Computed values

With DFT (LDA), we obtain for the V_Ga^{0} defect (site 1 of 2) in InGa2AlAs4 in Pmm2, orthorhombic (32-atom cell) (remark: doubtful) a net spin moment of the cell of 0.000 μB and a largest spin moment on one atom of 0.000 μB.
Calculations on a neutral B interstitial in YCu6Ge2 in P4/mmm (36-atom cell) with DFT-HSE06 yield a density of states within about 0.4 eV of the Fermi level of 0.256 states/eV per atom.
Calculations on a neutral Zn vacancy in YRuZn2 in I4/mmm (32-atom cell) with optPBE-vdW yield a density of states within about 0.4 eV of the Fermi level of 0.401 states/eV per atom.
Calculations on the Cl_O defect in PuO2 in Fm-3m, cubic (1 in 16) with DFT-HSE06 (remark: doubtful: the cells may be in different spin or electronic states, so their differences needn't come from the stated change) yield a density of states within about 0.4 eV of the Fermi level of 0.359 states/eV per atom and a largest spin moment on one atom of 3.820 μB.